Computed values

LDA run on In₂CoNiSb₂ (R3m), +1% isotropic strain within the (101̄0) plane finished: computed band gap = 0.00 eV